First-principles data

Ge (Fd-3m) doped with 0.781 at.% substitutional Ga (3.4×10²⁰ cm⁻³), periodic dopants in the neutral charge state, undoped r2SCAN lattice vectors, spin-orbit effects omitted, bottom of the conduction band taken at L; TASK on r2SCAN geometries (remark: the same calculation in HSE06 missed its lab check; the band edge that is followed isn't the host's outermost in this method); theoretical hole-induced band gap change in the pristine host (jellium model, equal carrier density) 0.004 eV
Zn-Ti co-doped wurtzite Al0.67Sc0.33N with 4.17% Zn and 4.17% Ti on the cation sites, cell and ions relaxed to zero stress, single Al28Sc16Ti2Zn2N48 SQS cell; r2SCAN+rVV10; static dielectric constant perpendicular to c at fixed strain 9.87; c-axis static dielectric constant, strain-clamped 14.11
isolated slab with 4 metal-atom layers built from bulk P42/nmc Hf0.5Zr0.5O2 in the (001) orientation, indexed with a = 3.6 Å, b = 3.6 Å, c = 5.2 Å, alternating Hf/Zr layers, coverage of 2 H2O per 26 Å² surface cell on each side; one-shot HSE06 on r2SCAN+rVV10 orbitals and geometries (remark: not checked against measurements); energy of the parent bulk crystal relative to the bulk monoclinic (P21/c) phase 125.5 meV per cation
c-indium oxide, defect pair of nitrogen incorporated on the oxygen sublattice and nitrogen incorporated on the oxygen sublattice, charge +1, spin 1/2, about C2 symmetry, nucleus: In with 5 O at 2.17 to 2.20 Å and 1 N at 2.28 Å, 2.28 Å from the atom with the most spin, mean of 2 alike; hybrid DFT (HSE06) (remark: rough, as it's sensitive to the k-mesh; the isotropic part lacks core polarization); isotropic hyperfine coupling constant a_iso for ¹¹⁵In -35.1 MHz; axial component of the ¹¹⁵In hyperfine tensor, (A∥ − a_iso)/2 4.79 MHz
stack of orthorhombic Hf0.5Zr0.5O2(100) on amorphous SiO2, interface no. 2; HISS (remark: one small model of the interface; the same calculation in HSE06 missed its lab check); valence band offset (VBM of orthorhombic Hf0.5Zr0.5O2 less that of amorphous SiO2) 0.48 eV; conduction band offset (CBM of amorphous SiO2 less that of orthorhombic Hf0.5Zr0.5O2) 1.62 eV
gaseous InMe2(tBu)⁻, doublet, anion of: (tert-butyl)dimethylindium; ωB97X-D3(BJ); zero-point energy EZP 5.138 eV
the reactant complex of the gas-phase insertion HfI4 + SiCl2 → Hf(SiCl2I)I3, singlet; ωB97M-V//ωB97X-D3(BJ) (remark: not checked against measurements); H(298 K) − ΣH(free reactants, 298 K) -36.4 kJ mol⁻¹
molybdenum (Mo) (Im-3m), iridium substitutional; r2SCAN + defect scattering theory; dρ_0/dc (c → 0) 4.62 μΩ cm per at.%